Computed values

Within HLE17, a thin film exposing the (001) face of rubidium sodium cadmium oxide RbNaCdO<sub>2</sub> (≈7-Å-thick layer with the outermost Rb substituted by Tl, indices in the ordered crystal's lattice basis) is found to have a calculated E<sub>g</sub> (direct) of 2.605 eV. Within r2SCAN+SOC, the (100) surface plane of CuSn<sub>2</sub> intermetallic (space group Pnma) (8.0 Å thin film) is found to have a workfunction of 4.27 eV. The (100) surface plane of calcium yttrium arsenide CaY<sub>2</sub>As<sub>2</sub> (space group P4/mbm) (11.6 Å thin film) was studied in DFT-r2SCAN, where its workfunction equals 3.56 eV. Within PET-MAD-S 1.6 (machine-learned potential), the neutral Ga<sub>V</sub> defect (site 1 of 4) in vanadium gallium carbide V<sub>8</sub>GaC<sub>4</sub> (space group P-1) (supercell size: 26 atoms, reference: pure elements) is found to have a formation energy E<sub>f</sub> of 2.39 eV. The neutral V<sub>Li</sub> defect in ordered K<sub>0.5</sub>Li<sub>0.5</sub>Br (space group Cmcm) (calculated in a cell of 32 atoms) was studied in MGGAC (remark: doubtful: the moment doesn't fit the electron count, so bands are partly filled on this k-mesh), where its cell spin magnetic moment equals 0.887 Bohr magnetons and its highest spin moment of any atom equals 0.142 Bohr magnetons. Within DFT-r2SCAN, Ge<sub>7</sub>C (space group Pm) is found to have a DOS within ~0.4 eV of E<sub>F</sub> of 0.093 states/eV per atom. The (110) surface plane of V<sub>4</sub>Cr<sub>5</sub> intermetallic (space group I4/mmm) (12.2 Å thin film) was studied in DFT-r2SCAN, where its surface energy σ equals 3.07 J/m^2. BaCaZn intermetallic (space group C2/m) was studied in DFT-r2SCAN, where its DOS within ~0.2 eV of E<sub>F</sub> equals 1.129 states/eV per atom. The (100) surface plane of Mg<sub>3</sub>Pt<sub>7</sub> intermetallic (space group C2/m) (13.9 Å thin film) was studied in r2SCAN+D3(BJ), where its DOS within ~0.2 eV of E<sub>F</sub> equals 0.597 states/eV per atom. Within HSE12s, the (100) surface plane of Co<sub>4</sub>PtNi<sub>8</sub> intermetallic (space group C2/m) (11.7 Å thin film) (remark: doubtful: it includes the strain energy of another functional's geometry) is found to have a surface energy σ of 0.71 J/m^2. The (010) surface plane of vanadium carbide V<sub>3</sub>C<sub>2</sub> (space group Cmcm) (4.6 Å thin film) was studied in DFT-HSE06, where its DOS within ~0.2 eV of E<sub>F</sub> equals 0.501 states/eV per atom. Within DFT-PBEsol, MoPt5 (space group Cmmm) is found to have an atomic volume of 15.0 Å³/atom.